First-principles data

[RPBE//rev-vdW-DF2] SiH4 adsorbed on Mo(321) with an Si precoverage of 5.4 nm⁻², supercell area of 1.11 nm² (remark: the same calculation in rev-vdW-DF2 missed its lab check on clean surfaces; an adsorbed state may be short-lived; it may split as it lands): surface binding energy of the adsorbate, Eb (negative if bound) = -0.92 eV
[optB88-vdW//rev-vdW-DF2] NO adsorbed on Ir(111) precovered with 2.9 PF3 per nm², 1.03 nm² cell (remark: the same calculation in rev-vdW-DF2 missed its lab check on clean surfaces): surface binding energy of the adsorbate, Eb (negative if bound) = -2.15 eV, adsorption energy relative to that on the clean surface (positive = destabilized) = 0.00 eV
[rev-vdW-DF2] HCHO on the TMM-covered Ru(0001) surface (2.9 TMM nm⁻²), 1.02 nm² cell, tmm: trimethylenemethane (remark: this method missed its lab check on clean surfaces): surface binding energy of the adsorbate, Eb (negative if bound) = -1.09 eV, adsorption energy relative to that on the clean surface (positive = destabilized) = 0.31 eV
[RPBE//rev-vdW-DF2] Rh(Me-amd)(CO)2 adsorbed on Rh(111) precovered with 15.9 Zn per nm², 1.57 nm² cell, Me-amd: N,N'-dimethylacetamidinate (remark: the same calculation in rev-vdW-DF2 missed its lab check on clean surfaces): surface binding energy of the adsorbate, Eb (negative if bound) = 0.53 eV
[RPBE//rev-vdW-DF2] Hacac adsorbed on Co/Si-terminated CoSi2(110), Hacac: acetylacetone (enol) (remark: the same calculation in rev-vdW-DF2 missed its lab check): surface binding energy of the adsorbate, Eb (negative if bound) = 0.18 eV, formation energy referenced to gas-phase CH4, H2O and H2 = 6.30 eV
[RPBE//rev-vdW-DF2] SiHCl3 adsorbed on Si-terminated tetragonal MoSi2(112) precovered with 2.4 (CH3)3CN per nm², 1.65 nm² cell (remark: the same calculation in rev-vdW-DF2 missed its lab check on clean surfaces): surface binding energy of the adsorbate, Eb (negative if bound) = 0.19 eV
[ωB97M-V//r2SCAN+rVV10] trisilylamine adsorbed on bare monoclinic HfO2(001), molecular adsorption, coverage 0.95 nm⁻² (remark: not checked against measurements; the surface is metastable, as it has a lower form; at best metastable, as a reacted form is lower in r2SCAN+rVV10; a bond of the surface opens): adsorption energy, negative when adsorption is favourable = -1.98 eV
[RPBE//rev-vdW-DF2] Ni(CH2CHCH2)2(ads) on (Ni,Si)-terminated NiSi(111) with H preadsorbed at 2.6 nm⁻², supercell area of 1.16 nm² (remark: the same calculation in rev-vdW-DF2 missed its lab check on clean surfaces; the layer rearranges into a higher form than its reference, and a lower one may exist): surface binding energy of the adsorbate, Eb (negative if bound) = -0.67 eV, adsorption energy relative to that on the clean surface (positive = destabilized) = 1.11 eV